Simulation summary

| Formula | Space group | Method | Calculated band gap [eV] |
|---|---|---|---|
| PtCoCu₂ | I-4m2, No. 119 | DFT-PBEsol | 0.00 |